Calculated properties

Ba2Zn4Bi3P in C222, biaxial ε∥ = +1.5%, (001) plane / PBEsol (remark: doubtful) / density of states within about 0.2 eV of the Fermi level: 0.240 states/eV per atom / energy relative to the unstrained cell: 3.687 meV/atom